Computed values

Crystal; Case; Method; Remark; Result
(101) surface of α-cristobalite SiO2 with 4.9 chlorine atoms per square nanometer; etch step (*O)3SiCl + HF(g) + H2O(g) → (*O)3SiF + HCl(g) + H2O(g) (HF replacing Cl, with H2O as the proton's relay), simulation cell of 1.63 nm²; rev-vdW-DF2//r2SCAN+rVV10; not checked against measurements; "total binding energy of the two coadsorbed reactants relative to the free molecules and surface (negative if bound) -0.74 eV; overall reaction energy (isolated reactants to isolated products) -0.47 eV; reaction energy from separated reactants to adsorbed products -1.04 eV; E(both gaseous products desorbed) − E(both adsorbed) 0.57 eV"
Si(100)-(2×1), with one H on each dimer atom; "etch step (*Si)2Si(OH)2 + H2O(g) + NH3(g) → (*Si)Si(OH)3 + *SiH + NH3(g) (H2O breaking the Si-Si back bond, with NH3 as the proton's relay; once the site has reacted with 1 H2O), 1.18 nm² cell"; HSE06-D3(BJ)//r2SCAN+rVV10; not checked against measurements; "total binding energy of the two co-adsorbed molecules before reaction (negative if bound) -1.03 eV; overall reaction energy, separated reactants to separated products -0.65 eV; energy of the separated products relative to the separated reactants, at the most favourable site found -0.73 eV; reaction energy from the separated reactants to the adsorbed products, before desorption -1.18 eV; desorption energy of the volatile product 0.53 eV"